compound & symmetry & system & method & result \\
\hline
Ba4MgSn & P4/mmm & - & SevenNet-0 (machine-learned potential) & K$_{0}$ 17 GPa \\
orthorhombic BaCu$_{2}$HfS$_{4}$ & I222, no. 23 & - & DD-RSH-CAM & computed bandgap energy 3.04 eV \\
trigonal AlB$_{5}$N$_{6}$ & P3m1, no. 156 & under biaxial strain of +0.75% in the (0001) plane & DFT-PBEsol & computed direct band gap 4.622 eV \\
MgScIrRh & F-43m & - & DFT-PBEsol & cell volume per atom 15.4 Å3/atom \\
monoclinic CaSe$_{3}$ & Pc, no. 7 & - & MS-PBEl & cell volume per atom 27.3 Å3/atom \\
CdVPd2 & P4/mmm & - & mBEEF & density of states within about 0.2 eV of the Fermi energy 0.750 states/eV per atom; average v$_{F}$ 3.945 10⁵ m/s \\
NbCu3 & I4/mmm & - & DFT-PBEsol & formation energy per atom 0.08 eV atom⁻¹ \\
rhombohedral ordered Sc$_{0.25}$In$_{0.25}$Ga$_{0.5}$N & R-3m, no. 166 & - & DFT-HSE06 & computed direct band gap 3.061 eV \\